Task: estimate the RPBE ΔSCF on r²SCAN+rVV10 geometries result for a surface Mo atom (bonded to 10 Mo, and to C and Ru of the adsorbate; 0.1 Å above the adsorbate-free surface's top heavy atom) beside intact adsorbed (benzene)(1,3-cyclohexadiene)ruthenium on bare Mo(110) slab (adsorption density 0.89 nm⁻²) (remark: its lab check passed, but had no case like this; partly dissociated, with a bond stretched by over 18%).
Answer: Mo 3d5/2 binding energy (referenced to the Fermi level, calibrated to one measured line) 227.87 eV and XPS chemical shift of Mo 3d5/2 from the substrate component -0.03 eV